Computed values

isolated Co adatom on Ta(110) with 0.25 ML of Co substituted into the surface layer by GGA-PBEsol (remark: functionals disagree on its spin; the added element's arrangement is assumed) => distance to the closest Ta atom at the transition state for the easiest surface hop 2.28 Å, height h at the TS of the most favorable hop, above the top atom of the clean surface 1.75 Å, Bader charge at the saddle point of the lowest-barrier hop -0.50 e, adatom spin moment magnitude (Hirshfeld) at the lowest-barrier hopping saddle point 0.82 Bohr magnetons